α-cristobalite SiO2(101) surface with 4.9 single silanol groups per nm², band of the C-H stretch of CH2 bonded to C and N (mixed with the antisymmetric C-H stretch of CH2 bonded to two C; the highest in wavenumber of 3 such; one mode per cell) at the reacting site after the step O-H* + SiMe3(NC4H8) → O-SiMe2(NC4H8)* + CH4, 1.6 nm² cell | r2SCAN+rVV10 (remark: the product may have lower forms) | d_avg of the bonds involved in the stretching mode 1.091 angstrom | interatomic force constant along the bond axis, from the Cartesian Hessian 30.7 eV/Å² | relative weight of the specified vibration in the band 77 %
uncovered (110) face of tungsten, band of the C-C stretch of CH bonded to two C and W (mixed with the bend of CH bonded to two C and W; bend of CH bonded to two C and two W; the 3rd highest in wavenumber of 3 such; one mode per cell) at the reacting site after the step aniline → NHPh* + H* (aniline dissociates at a bond to H), 1.1 nm² cell | r2SCAN+rVV10 (remark: the product may have lower forms) | d_avg of the bonds involved in the stretching mode 1.454 angstrom | interatomic force constant along the bond axis, from the Cartesian Hessian 23.4 eV/Å² | relative weight of the specified vibration in the band 36 %
bare Mo(110), band of the C-C stretch of C bonded to two C and two Mo (mixed with the bend of CH bonded to two C and two Mo; C-C stretch of CH bonded to two C and Mo; one mode per cell) at the reacting site after the step C5H5* → C5H4* + H* (earlier: Cp is adsorbed alone), 1.1 nm² cell | DFT-PBEsol (remark: the product may have lower forms) | d_avg of the bonds involved in the stretching mode 1.452 angstrom
hydroxylated monoclinic HfO2(-111) with terminal and bridging OH densities of 2.3 and 2.3 nm⁻² respectively, band of the O-H stretch of OH bonded to Al and Hf (one mode per cell) at the reacting site after the step O-H* + AlMe3 → O-AlMe2* + CH4, 1.3 nm² cell | r2SCAN+rVV10 (remark: the product may have lower forms) | d_avg of the bonds involved in the stretching mode 0.965 angstrom | interatomic force constant along the bond axis, from the Cartesian Hessian 47.7 eV/Å²
InGaZnO4 (amorphous, surface OH: 6.9 nm⁻²), band of the symmetric N-C stretch of CH2 bonded to C and N (mixed with the C-C stretch of CH3 bonded to C; rock of CH3 bonded to C; the higher in wavenumber of 2 such; one mode per cell) at the reacting site before the step O-SiH2(NEt2)* + H2O → O-SiH2(OH)* + HNEt2 (earlier: SiH2(NEt2)2 binds at O-H and loses NEt2 as HNEt2), 1.2 nm² cell | r2SCAN+rVV10 (remark: one small patch, and a learned potential made the glass) | d_avg of the bonds involved in the stretching mode 1.472 angstrom | interatomic force constant along the bond axis, from the Cartesian Hessian 17.3 eV/Å² | relative weight of the specified vibration in the band 31 %
β-Si3N4(0001) with 6.0 NH2 and 6.0 NH per nm², band of the antisymmetric Si-N stretch of N bonded to Hf and two Si (one mode per cell) at the reacting site before the step N-H* + N-Hf(NH2)3* → (N)2Hf(NH2)2* + NH3 (earlier: HfCl4 binds at N-H and loses Cl as HCl, then NH3 replaces the grafted group's Cl with NH2, releasing HCl (three times)), 1.5 nm² cell | rev-vdW-DF2 | d_avg of the bonds involved in the stretching mode 1.706 angstrom
bare Ru(0001), band of the symmetric C-H stretch of CH3 bonded to C (2 modes per cell) at the reacting site after the step SiH3(NiPr2) → SiH3* + NiPr2*, 1.0 nm² cell | DFT-PBEsol (remark: the product may have lower forms) | d_avg of the bonds involved in the stretching mode 1.102 angstrom
uncovered (111) face of rhodium, band of the C-H stretch of CH3 bonded to two Rh (the higher in wavenumber of 2 such; one mode per cell) at the reacting site after the step OMe* → O* + CH3* (earlier: OMe is adsorbed alone), 1.0 nm² cell | r2SCAN+rVV10 (remark: the product may have lower forms) | d_avg of the bonds involved in the stretching mode 1.095 angstrom | interatomic force constant along the bond axis, from the Cartesian Hessian 29.9 eV/Å²